{"compound": "bare CoSi2(111), ending in a Si-Co-Si trilayer", "system": "Xe atom (no bond to the surface) of reacted XeF2 (split into Xe (with no bond to the surface) and 2 × F (on Si)), coverage 0.91 per nm²", "method": "r2SCAN on r2SCAN+rVV10 geometries", "remark": "other products may be lower", "Bader charge of Xe (ground state) [e]": 0.02, "Bader charge of Xe (with the core hole, counting its charge) [e]": 0.91, "adsorbate's gain of Bader electrons with the core hole (which overstates the charge transfer)": 0.18}
{"compound": "α-cristobalite SiO2(101) with 4.9 Si-CH3 per nm²", "system": "Xe atom (in FXe; bonded to F, and to C of the surface) of reacted XeF2 (split into CH3FXe (with CH3 from the slab, with no bond to the surface) and F (on Si)), coverage 0.61 per nm²", "method": "r2SCAN on r2SCAN+rVV10 geometries", "remark": "other products may be lower", "Bader charge of Xe (ground state) [e]": 0.70, "Bader charge of Xe (with the core hole, counting its charge) [e]": 1.20, "adsorbate's gain of Bader electrons with the core hole (which overstates the charge transfer)": 0.37}